Computed values

am-HfO₂ with a surface F concentration of 6.7 at./nm², surface O atom (bonded to 3 Hf, and to Ga of the adsorbate; 3.2 Å below the adsorbate-free surface's top heavy atom) beside intact adsorbed GaMe3, coverage = 0.84/nm2 by PBEsol ΔSCF on r2SCAN+rVV10 geometries (remark: its lab check passed, but had no case like this; one small patch, and a learned potential made the glass; the surface is metastable, as it has a lower form) -> O 1s binding energy (referenced to the vacuum level of the adsorbate-free surface, calibrated to one measured line) 536.38 eV, ΔEB(O 1s) relative to the substrate line 0.60 eV
hydroxylated wurtzite ZnO(0001), with 5.6 bridging OH per nm², surface O atom (bonded to 2 H and Zn; donating an H bond to O; 0.6 Å above the adsorbate-free surface's top heavy atom) beside intact adsorbed CO, coverage 0.92 per nm² by HSE06 ΔSCF on r2SCAN+rVV10 geometries (remark: the slab has an unscreened polarization field; the slab's own field lowers the top's lines by roughly 0.2 eV against the substrate's; a bond of the surface opens) -> O 1s binding energy (referenced to the vacuum level of the adsorbate-free surface, calibrated to one measured line) 536.62 eV, ΔEB(O 1s) relative to the substrate line 3.50 eV
(1̄11)-oriented monoclinic ZrO₂ after surface hydroxylation (4.5 × 10¹⁴ OH/cm² in bridging sites), surface O atom (bonded to Zr, and to Zr of the adsorbate; accepting an H bond from O; 0.3 Å above the adsorbate-free surface's top heavy atom) beside the adsorbed product of the step O-Zr(C5H5)(NMe2)2* + O3 → O-Zr(C5H5)(NMe2)(NMeCH2-OOOH)* (earlier: ZrCp(NMe2)3 binds at O-H and loses NMe2 as HNMe2), coverage = 0.75/nm2 by r2SCAN ΔSCF on r2SCAN+rVV10 geometries (remark: its lab check passed, but had no case like this; the product may have lower forms) -> O 1s binding energy (referenced to the vacuum level of the adsorbate-free surface, calibrated to one measured line) 534.18 eV, ΔEB(O 1s) relative to the substrate line -0.48 eV, initial-state contribution to the O 1s core-level shift relative to the substrate peak -0.37 eV, O 1s final-state shift vs. the substrate line -0.11 eV
bare (010) face of beta-Ga₂O₃, surface O atom (bonded to 2 Ga, and to Hf of the adsorbate; 0.1 Å below the adsorbate-free surface's top heavy atom; one of 2 alike) beside intact adsorbed HfCp(NMe2)3, coverage = 0.73/nm2 by r2SCAN ΔSCF on r2SCAN+rVV10 geometries (remark: its lab check passed, but had no case like this; the surface is metastable, as it has a lower form; partly dissociated, with a bond stretched by over 18%; a bond of the surface opens) -> O 1s binding energy (referenced to the vacuum level of the adsorbate-free surface, calibrated to one measured line) 536.43 eV, ΔEB(O 1s) relative to the substrate line 0.09 eV, initial-state contribution to the O 1s core-level shift relative to the substrate peak 0.28 eV, O 1s final-state shift vs. the substrate line -0.19 eV
bare Ru(0001) surface, O atom (bonded to C; one of 2 alike) of intact adsorbed dicobalt hexacarbonyl tert-butylacetylene, coverage = 0.63/nm2 by PBEsol ΔSCF on r2SCAN+rVV10 geometries (remark: its lab check passed, but had no case like this; partly dissociated, with a bond stretched by over 18%; a charge-transfer final state, so the main line may lie higher) -> EB(O 1s) (EF = 0, calibrated to one experimental line) 532.43 eV
hydroxylated (0001) surface of α-Al₂O₃ with a bridging OH density of 15.3 nm⁻², surface O atom (bonded to 2 Al, and to Al of the adsorbate; accepting an H bond from O; level with the adsorbate-free surface's top heavy atom) beside the adsorbed product of the step O-AlMe2* + H2O2 → O-AlMe(OMe)* + H2O (earlier: AlMe3 monomer binds at O-H and loses Me as CH4), coverage = 0.73/nm2 by r2SCAN ΔSCF on r2SCAN+rVV10 geometries (remark: its lab check passed, but had no case like this; the product may have lower forms) -> O 1s binding energy (referenced to the vacuum level of the adsorbate-free surface, calibrated to one measured line) 534.12 eV, ΔEB(O 1s) relative to the substrate line -0.12 eV, initial-state contribution to the O 1s core-level shift relative to the substrate peak -0.45 eV, O 1s final-state shift vs. the substrate line 0.33 eV
hydroxylated (0001) surface of hexagonal La₂O₃ with 10.0 OH groups per nm², surface O atom (bonded to 2 La, and to Si of the adsorbate; accepting an H bond from O; level with the adsorbate-free surface's top heavy atom) beside the adsorbed product of the step O-H* + SiH3(NiPr2) → O-SiH3* + HNiPr2, coverage = 0.83/nm2 by r2SCAN ΔSCF on r2SCAN+rVV10 geometries (remark: its lab check passed, but had no case like this; one of several forms of this termination; the surface is metastable, as it has a lower form; the product may have lower forms; a little less sure, as it converged slowly) -> O 1s binding energy (referenced to the vacuum level of the adsorbate-free surface, calibrated to one measured line) 534.19 eV
amorphous SiO2 with 4.1 OH per nm², O atom (in C3H7O2V; bonded to V) of the adsorbed product of the step O-H* + O-VO(OiPr)2* → (O)2VO(OiPr)* + iPrOH (earlier: VO(OiPr)3 binds at O-H and loses OiPr as iPrOH), coverage 0.69 per nm² by r2SCAN ΔSCF on r2SCAN+rVV10 geometries (remark: its lab check passed, but had no case like this; one small patch, and a learned potential made the glass; the surface is metastable, as it has a lower form; the product may have lower forms) -> O 1s binding energy (referenced to the vacuum level of the adsorbate-free surface, calibrated to one measured line) 537.24 eV, ΔEB(O 1s) relative to the substrate line -0.96 eV, initial-state contribution to the O 1s core-level shift relative to the substrate peak 0.39 eV, O 1s final-state shift vs. the substrate line -1.35 eV